Simulation summary

wurtzite GaN, complex formed by iron incorporated on the gallium sublattice and the nitrogen vacancy, net magnetization 5 μB (q = +1), 4 μB (q = 0) by HSE06 -> mass-weighted displacement ΔQ between the charge states (+1/0) 1.61 amu^½ Å, largest displacement of an atom between the charge states (+1/0) 0.13 Å